Crystal, Case, Functional, Remark, Calculated bandgap (E_g) of the slab model before recoil momentum is imparted [eV]
AlN(0001) fully capped at the top Al atoms by OH (three in four) and H₂O (one in four), "recoil ejection of Al(OH) from the surface, T = 0 K, supercell area 1.00 nm², outward normal recoil of the whole Al(OH) species, with its Al atom 2.28 Å deeper than the topmost atom and 3 Al–N bonds to the surface", r2SCAN meta-GGA, on a coarse k-mesh that may miss the band edges, 3.88
"p(2×2)-reconstructed Ge(100) slab (initially adsorbate-free, tilted dimers) with Cl added at a surface density of 3.1 nm⁻²", "recoil ejection of Cl from the surface, PKA: outermost Cl with 1 Cl–Ge bond to the surface, direction: outward normal, cell: 1.28 nm², temperature: 0 K", r2SCAN meta-GGA, on a coarse k-mesh that may miss the band edges, 0.79